DFT results

According to DFT (r2SCAN), a neutral Ba vacancy (site 2 of 2) in BaPdTe (space group P-6m2) (36-atom cell) has a mean outward NN displacement Δr around the defect of 0.004 Å and a maximum host-atom displacement of 0.051 Å.
At the hybrid DFT (HSE06) level, the In_Sb[0] defect (site 3 of 7) in indium gallium antimonide InGa6Sb7 (space group R3m, No. 160) (42-atom cell) shows a computed energy gap between occupied and unoccupied states of 0.000 eV.
According to WC, a zircon-type ScAsO4(110) slab (9.5 Å film) has an ionisation energy of 7.85 eV.
At the sX-LDA level, BiInMn2O6 (space group R3) (remark: doubtful) shows a computed max. energy gap near E_F of 0.580 eV.
At the hybrid DFT (HSE06) level, the V_In[0] defect in indium gallium phosphide InGaP2 (space group R-3m, No. 166) (32-atom cell) shows a computed energy gap between occupied and unoccupied states of 0.000 eV.
According to DFT (r2SCAN), Tc substituting for Mn in a sheet of Mn2NiO8 (1 in 6) has an E_vac − E_CBM of 6.97 eV.
According to DFT (PBEsol), Ta3Nb5C4N4 (space group Cm) has a density of electronic states g(E) within roughly 0.4 eV on either side of the Fermi level of 0.389 states/eV per atom.
At the DFT (r2SCAN) level, Ta3Se12I (space group P4/mnc, No. 128) shows a G_H of 6.83 GPa, a Hill Young's modulus E_H of 18.33 GPa, an elastic stiffness c11 of 23.60 GPa, an elastic stiffness c12 of 11.57 GPa, an elastic stiffness c13 of 5.42 GPa and an elastic stiffness c33 of 108.7 GPa.
According to DFT (r2SCAN), the Mn_Ti defect in intermetallic TiRu3RhAl3 (space group P4mm, No. 99) (1 in 4) has a degree of spin polarisation around E_F of 13.21 %.
At the DFT (r2SCAN) level, the Ta_i[0] defect in titanium tantalum niobium carbide Ti3Ta4NbC4 (space group P3m1, No. 156) (48-atom cell) shows a maximum host-atom displacement of 0.248 Å.
According to HSE12s, a (10-10) film of Sc3Ga (about 11 Å thick, with Fe for the outermost Sc) has a magnetic moment per atom of 0.89 Bohr magnetons per atom.
At the DFT (PBEsol) level, intermetallic Sr4Ca3Zn2 (space group C2/m, No. 12) (remark: without LO-TO splitting) shows a highest phonon wavenumber at q = 0 (without LO–TO splitting) of 164 cm-1.
At the vdW-DF2 level, Ti2Ru4PtAl3 (space group R3m) shows a computed E_g of 0.00 eV.
According to PET-OMat-S (machine-learned potential), CsPbInCl6 (space group P312) has a bulk modulus K of 12 GPa.
According to DFT (PBEsol), a Pb2Sn2S3Se(10-10) slab (space group R-3m, No. 166) (6.0 Å film) has a surface energy σ of 0.40 J/m2.
According to hybrid DFT (HSE06), the Te_Cl defect in cesium silver indium chloride Cs2AgInCl6 (space group I4/mmm, No. 139) (1 in 18) has a computed max. energy gap near E_F of 0.825 eV, a computed energy gap between occupied and unoccupied states of 0.000 eV, a net spin magnetisation per cell of 1 μB and a maximum local spin moment of 0.589 μB.
At the hybrid DFT (HSE06) level, the Al_B defect (site 4 of 5) in In2B5N7 (space group Cm, No. 8) (1 in 15) (remark: doubtful: it includes the strain energy of another functional's geometry) shows a substitution energy of -0.70 eV.
According to DFT (r2SCAN), the Ru_Pd[0] defect in intermetallic RuPdGaAl (space group Pmmm, No. 47) (32-atom cell, from the pure elements) has a formation enthalpy of 0.08 eV.
At the HSEsol level, an ultrathin sheet of Hf3S3Se2Te (space group R3, No. 146) (2 layers) shows a computed direct band gap of 1.970 eV.
At the DFT (r2SCAN) level, an intermetallic Sc2MnRh3(010) slab (space group Cmmm, No. 65) (13.1 Å film) shows a work function of 3.99 eV.
According to DFT (PBEsol), Cd substituting for Ga in La3Ni4Ga2 (space group C2/m) (1 in 6) has a substitution energy of 1.08 eV.
According to MACE-MPA-0 (machine-learned potential), MgHgS2 (space group Cm) has a lowest zone-center optical phonon frequency (negative if imaginary) of 27.70 cm-1.
According to r2SCAN+D3(BJ), an ultrathin sheet of Sb2STe2 (space group P2/m, No. 10) (3 layers) (remark: doubtful: differences from other cells or methods may come from unequal k-meshes, smearings or other settings) has a cleavage energy of 0.30 J/m2.
According to hybrid DFT (HSE06), a neutral Al-on-Se antisite (site 2 of 2) in CaAl2Se4 (space group Cccm) (28-atom cell, from the pure elements) (remark: doubtful: it includes the strain energy of another functional's geometry) has a formation enthalpy of 4.86 eV.
According to PBEsol+D3, the V_Cs[0] defect in cesium lead chloride Cs2PbCl6 (space group P-3, No. 147) (27-atom cell, from the pure elements) (remark: doubtful: it includes the strain energy of another functional's geometry) has a formation enthalpy of 6.72 eV.
According to PET-MAD-S 1.6 (machine-learned potential), the Sc_i[0] defect in Sc5CSe4 (space group I4/m, No. 87) (30-atom cell, from the pure elements) has a formation enthalpy of 3.81 eV.
According to HSE12s, the (010) surface plane of molybdenum palladium germanide MoPd2Ge3 (space group Pmc21, No. 26) (9.3 Å film) (remark: doubtful: it includes the strain energy of another functional's geometry) has a surface energy σ of 2.37 J/m2.
At the rev-vdW-DF2 level, a sheet of In2TeSe (space group P-3m1) (1 layer) shows a computed direct band gap of 1.055 eV.
According to TASK, In substituting for Cu in CuBC4N4 (space group P-43m) (1 in 4) (remark: doubtful: the result may have an error that comes from the set-up or the analysis) has a maximum local spin moment of 0.147 μB.
According to DFT (r2SCAN), an intermetallic Y2PdGa(110) slab (space group P4/mmm, No. 123) (7.4 Å film) has a work function of 3.41 eV.
At the DFT (r2SCAN) level, the thallium zirconium bromide Tl2ZrBr6 (space group C2/m, No. 12) shows a formation enthalpy of -1.51 eV/atom.
At the PET-OMat-S (machine-learned potential) level, Zr4Zn2In5 (space group P2/m) shows a formation enthalpy of -0.29 eV/atom.